Formula	Space group	Case	Functional	Remark	²³Na Fermi contact term [MHz]	b(²³Na) [A∥ = a + 2b] [MHz]
alpha-quartz SiO2	P3221	Al on Si's site next to interstitial Na, charge +1, spin 1/2, about C1 symmetry, nucleus: Na with 6 O at 2.18 to 2.55 Å, part of the defect, 3.45 Å from the atom with the most spin	DD-PBE0 on HSE06 geometries	HSE06, which gave the structure, may spread the hole too far; the isotropic part lacks core polarization	0.01	0.40
rock-salt magnesia	-	Na_Mg-Ti_Mg complex, charge 0, spin 1/2, about Cs symmetry, nucleus: Na with 6 O at 2.19 to 2.24 Å, part of the defect, 2.97 Å from the atom with the most spin	HSE06	the isotropic part lacks core polarization	-0.18	0.81